Formula & Case & Method & Remark & Isotropic hf interaction constant a of ⁶⁹Ga [MHz] & Dipolar hyperfine coupling T(⁶⁹Ga) (A∥ = A$_{iso}$ + 2T) [MHz] \\
\hline
wurtzite GaN & Ga vacancy adjacent to an Al substitutional on Ga, charge -2, spin 1/2, about C1 symmetry, nucleus: Ga with 4 N at 1.92 to 1.96 Å, 1.92 Å from the atom with the most spin & DD-PBE0 on HSE06 geometries & the isotropic part lacks core polarization & -97.7 & 0.99 \\